crystal, symmetry, case, method, remark, result
am-In2O3, -, "O atom (neighbours In at 2.08 Å (which has 5 O), In at 2.20 Å (6 O), In at 2.29 Å (5 O), In at 2.45 Å (6 O); 2.32 Å from the defect) at an O vacancy (charge +2; the missing O was bonded to 4 In; nearest metals In at 2.5 Å, In at 2.5 Å, In at 2.5 Å, In at 2.7 Å and In at 3.5 Å)", LAK on r²SCAN geometries, such values missed their lab check; a learned potential made the glass, quadrupole coupling C_Q of ¹⁷O 3.66 MHz; field-gradient asymmetry η 0.30
HfO4Si, I4_1/amd, "Ti-on-Hf substitution next to interstitial H, charge 0, spin 1/2, about C1 symmetry, nucleus: O with 1 Si at 1.61 Å, 1 Ti at 2.03 Å and 1 Hf at 2.20 Å, 2.03 Å from the atom with the most spin", HSE06, -, isotropic ¹⁷O hyperfine coupling a 5.76 MHz; axial ¹⁷O hyperfine coupling b (A∥ = a + 2b) -2.62 MHz; quadrupole coupling eQVzz/h of ¹⁷O 3.17 MHz; field-gradient asymmetry η 0.89; net spin on the atom (in its Voronoi cell) 0.022 electrons; net s spin on the atom (in its PAW sphere) -0.001 electrons